Crystal	Symmetry	System	Method	Remark	Result
(010)-oriented double perovskite Ca2ScOsO6 surface	-	thickness t = 11.2 Å	PBEsol	not the ground state	E_vac − E_CBM 4.44 eV
Ti2CSb	R-3m	(11-20) surface, 9.6 Å film	LDA (VWN)	doubtful: it includes the strain energy of another functional's geometry	surface formation energy 2.07 J m-2